crystal & system & method & remark & reaction energy with the products still adsorbed, referenced to the separated reactants [eV] \\
\hline
TiN(111) + 1 ML O (next-layer N sites) + 1/3 ML H (on O) & reaction O-H* + Ru(tmm)(CO)3 → O-Ru(CO)3(tmm·H)* (Ru(tmm)(CO)3 = tricarbonyl(trimethylenemethane)ruthenium) at a full inhibitor layer of trimethoxy(propyl)silane (bound by Si(nPr)(OMe)3 + H* → SiC5H13O2* + CH4O; 1.8 per nm²), less one molecule per cell,, A = 1.62 nm² per cell & optB88-vdW//r²SCAN+rVV10 & not checked against measurements & -0.91 \\